Simulation summary

In2La5Ca [I4/mmm] by r2SCAN (remark: the magnetic order is undecided) -> largest atomic magnetic moment 0.17 Bohr magnetons, magnetization 0.00 T, magnitude of the spin polarization at the Fermi level 0.00 %, min(E_non-FM) − EFM -3.3 meV per magnetic atom
Ni7Sr8H24 [I4/mmm] by r2SCAN (remark: the magnetic order is undecided) -> largest atomic magnetic moment 0.30 Bohr magnetons, magnetization 0.02 T, magnitude of the spin polarization at the Fermi level 11 %
MnV5O12 [Amm2] by r²SCANh -> largest atomic magnetic moment 2.67 Bohr magnetons, magnetization 0.54 T, min(E_non-FM) − EFM 5 meV per magnetic atom
Cr3O5 [C2/c] by r²SCAN+U -> largest atomic magnetic moment 2.24 Bohr magnetons, magnetization 1.18 T, magnitude of the spin polarization at the Fermi level 100 %, min(E_non-FM) − EFM 15 meV per magnetic atom